{"formula": "filled beta-Mn-type Mo3Pd2N", "case": "r2SCAN structure", "xc": "DFT (r2SCAN)", "resistivity–mean free path product, constant-λ approximation [×10⁻¹⁶ Ω m²]": 52.5}
{"formula": "AlHF(a) → AlF(a) + H(a) on RhAl(110)-Al/Rh", "xc": "optB88-vdW//rev-vdW-DF2", "remark": "the same calculation in rev-vdW-DF2 missed its lab check; a bond is so stretched that an adsorbate may be little more than its pieces", "forward activation barrier from the adsorbed reactant [eV]": 0.02}
{"formula": "H_ad on free-standing puckered single-layer SnSe", "xc": "hybrid DFT (HSE06)", "remark": "such values missed their lab check", "(-/+) charge transition level above the VBM [eV]": 0.85, "(-/+) charge transition level below the CBM [eV]": 0.75, "absolute (+1/-1) transition level (vacuum level = 0) [eV]": -3.93}
{"formula": "gas-phase ion-pair formation e⁻ + Cu(acac)(OH2) → Cu(acac)⁻ + H2O⁺ + e⁻", "case": "acac: acetylacetonato", "xc": "B2GP-PLYP-D3(BJ)//ωB97X-D3(BJ)", "remark": "not checked against measurements", "minimum energy thermochemically required for the reaction at 0 K [eV]": 12.90}
{"formula": "a free-standing (011) film of 8 cation layers cut from monoclinic (P21/c) ZrO2", "case": "with 1 HCl taken up on each face per 38 Å² cell", "xc": "one-shot HSE06 on r2SCAN+rVV10 orbitals and geometries", "remark": "not checked against measurements", "surface energy γ (mean of both faces, relative to the crystal and free HCl at 0 K) [J/m^2]": 0.40, "relative energy ΔE taking the bulk m-phase (P21/c) and isolated HCl at 0 K as zero [meV per cation]": 117.4, "energy of adsorption on the initially bare film, per HCl (negative when energetically favoured) [eV]": -2.579}
{"formula": "gaseous ReO(OMe)", "case": "name: methoxooxorhenium", "xc": "PBE0-D3(BJ)//ωB97X-D3(BJ)", "remark": "not checked against measurements", "VIE [eV]": 8.00, "first adiabatic ionization energy [eV]": 7.93, "vertical electron affinity (VEA) [eV]": 1.37, "adiabatic electron affinity [eV]": 1.57, "vertical electron detachment energy of the anion [eV]": 1.83}
{"formula": "amorphous InGaZnO4 of low density (4.75 g/cm³)", "case": "Ga atom (neighbours O at 1.85, 1.91 and 1.96 Å; H at 1.54 Å; nearest metal Zn at 3.19 Å; 1.54 Å from the defect) at interstitial H (charge -1; as H on metal; nearest metals Ga at 1.5 Å, Ga at 3.6 Å, Ga at 3.6 Å and Zn at 3.9 Å)", "xc": "HSE06 on r2SCAN geometries", "remark": "such values missed their lab check; a learned potential made the glass; usually not the lowest form at this charge", "⁷¹Ga NMR quadrupolar coupling parameter C_Q [MHz]": -32.8, "quadrupolar asymmetry": 0.34}
{"formula": "pyridine adsorbed on Mo(110), with half a layer of O in threefold hollows (2×1)", "case": "coverage 0.89 per nm², intact", "xc": "r2SCAN+rVV10", "remark": "not checked against measurements", "adsorption energy, defined as E(adsorbate/surface) − E(surface) − E(free adsorbate) [eV]": -1.30}
{"formula": "C", "sg": "Fd-3m", "case": "Tc on C's site, in its lowest form at each charge", "xc": "DFT (r2SCAN)", "relaxation volume for q = +1, EF at the VBM [Å3]": 13.5, "relaxation volume in charge state +1 with the Fermi level at the conduction band minimum [Å3]": 14.4, "gradient of formation energy against tensile biaxial strain, (001) plane, charge +1, p-type limit (EF at VBM) [meV/%]": -681, "rate of change of formation energy with axial tensile strain, stress applied along [110] only, charge +1, electron chemical potential at the valence band maximum [meV/%]": -336}
{"formula": "HF-mediated Si–O bond scission in the SiO2 model cluster Si(OSiH3)F2-OSiH3 in water", "case": "4 further explicit waters, etchant at 1 mol/L, an alternative to the lowest path found, associative path", "xc": "LC-ωPBE-D3(BJ)/SMD//B3LYP-D4", "remark": "this method missed its lab check", "activation free energy at 25 °C (largest rise from the reactants or any earlier minimum) [kJ mol⁻¹]": 54.0}
{"formula": "Gd-doped zinc-blende GaN (16.7% of cations replaced)", "case": "stress-free, one quasi-random Ga40Gd8N48 cell", "xc": "DFT (PBEsol)", "remark": "not checked against measurements", "cell parameter a [angstrom]": 4.627}
{"formula": "gas-phase dissociative ionization e⁻ + Mo(allyl)2 → Mo(allyl)⁺ + allyl + 2 e⁻", "xc": "PBE0-D3(BJ)//ωB97X-D3(BJ)", "remark": "not checked against measurements; a ground state's spin is unsure", "minimum energy thermochemically required for the reaction at 0 K [eV]": 9.14}